First-principles data

HSE06-D3(BJ)//r²SCAN+rVV10 predicts that the etch step *TiCl2 + *O + HF(g) + HF(g) → *TiCl2-F + *O-H + HF(g), where F is shared with Ti (HF splitting its H-F bond over TiCl2 and O, with a second HF as the proton's relay) on chlorinated rutile TiO2(110), with 2.6 terminal Cl and 2.6 bridging Cl per nm² (at a site where one Ti atom starts bonded to O at 1.83, O at 1.84, O at 1.96, O at 2.01, Cl at 2.47, Cl at 2.50 Å, 1.15 nm² cell) (remark: not checked against measurements; includes the strain of a crowded layer; sensitive to the slab's thickness) has an E$_{ads}$ of both molecules together before reaction (negative if bound) of -1.71 eV. HSE06-D3(BJ)//r²SCAN+rVV10 with a ωB97M-V cluster correction gives the etch step (*O)SiF3 + HF(g) + MeOH(g) → *OH + CH3OH(g) + SiF4(g) (HF breaking the last Si-O back bond, with MeOH as the proton's relay; once the site has reacted with 2 HF) on α-cristobalite SiO2(101) with 4.9 single silanols per nm² (1.63 nm² cell) (remark: not checked against measurements) an energy of co-adsorption of both molecules prior to reaction (exothermic negative) of -1.19 eV, an E$_{rxn}$ (non-interacting products minus non-interacting reactants) of -0.02 eV, a ΔE$_{rxn}$ from isolated reactants to adsorbed products (before desorption) of -1.12 eV and an energy cost of releasing both volatile products from the surface into the gas phase of 1.11 eV. r²SCAN+rVV10 gives the etch step (*N)2HfF2 + HF(g) + H2O(g) → (*N)HfF3 + *NH + H2O(g) (HF breaking the Hf-N back bond, with H2O as the proton's relay; once the site has reacted with 1 HF; Hf in place of the reacting Si atom; the site also has a dative bond to *NH; the site also has a dative bond to *NH2) on (0001) surface of β-Si$_{3}$N$_{4}$ terminated by NH$_{2}$ (6.0 nm⁻²) and NH (6.0 nm⁻²) (1.50 nm² surface cell) (remark: not checked against measurements; a proton is already shared or passed in the adsorbed state) an energy of co-adsorption of both molecules prior to reaction (exothermic negative) of -1.59 eV. rev-vdW-DF2//r²SCAN+rVV10 predicts that the etch step (*Si)Ge(OH)3 + H2O(g) + H2O(g) → *SiH + Ge(OH)4(g) + H2O(g) (H2O breaking the last Ge-Si back bond, with a second H2O as the proton's relay; once the site has reacted with 2 H2O) on H-terminated Si$_{0.5}$Ge$_{0.5}$(100)-(2×1) with one H per dimer atom (at the Ge atom initially coordinated to three O at 1.78, 1.79 and 1.80 Å and one Si at 2.40 Å, breaking the 2.40 Å bond, 1.22 nm² supercell) (remark: not checked against measurements; one random arrangement of the alloy) has an energy of co-adsorption of both molecules prior to reaction (exothermic negative) of -0.95 eV. rev-vdW-DF2//r²SCAN+rVV10 predicts that the etch step (*Ge)2(*GeH)Ge(SH) + HF(g) + HF(g) → (*Ge)2GeF(SH) + *GeH2 + HF(g) (HF breaking the Ge-Ge dimer bond, with a second HF as the proton's relay) on Ge(100)-(2×1) bearing one H and one SH per dimer, with the SH groups lined up along one side of the row (site Ge starting with bonds to S at 2.26 Å and to Ge at 2.45, 2.46, 2.50 Å, 1.28 nm² cell) (remark: not checked against measurements) has an E$_{ads}$ of both molecules together before reaction (negative if bound) of -0.90 eV, an energy of the separated products relative to the separated reactants of -0.23 eV, an energy of reaction from the isolated reactants to the adsorbed products, without desorption of -0.70 eV and a desorption energy of the product molecule of 0.47 eV. HSE06-D3(BJ)//r²SCAN+rVV10 gives the etch step *Ga + *NH + HF(g) + NH3(g) → *Ga-F + *NH-H + NH3(g) (HF splitting its H-F bond over Ga and NH, with NH3 as the proton's relay) on GaN(10$\bar{1}$0) passivated with a single NH$_{2}$ on every outermost Ga and a single H on every outermost N (0.99 nm² surface cell) (remark: not checked against measurements) an energy of co-adsorption of both molecules prior to reaction (exothermic negative) of -1.08 eV. r²SCAN+rVV10 predicts that the etch step (*NH)2(*O)Si(OH) + HF(g) + NH3(g) → (*NH)2SiF(OH) + *OH + NH3(g) (HF breaking the Si-O back bond, with NH3 as the proton's relay) on Si$_{2}$N$_{2}$O (amorphous, surface groups per nm²: 1.7 NH$_{2}$, 3.4 OH, 3.4 NH) (Si center, neighbors before reaction O (1.62 Å), O (1.66 Å), N (1.70 Å) and N (1.73 Å), scission of the 1.66 Å bond, 1.18 nm² cell) (remark: not checked against measurements; a proton is already shared or passed in the adsorbed state; one patch of a glass that a learned potential made; one site of one small amorphous model; the surface is metastable, as it has a lower form) has an energy of co-adsorption of both molecules prior to reaction (exothermic negative) of -1.86 eV.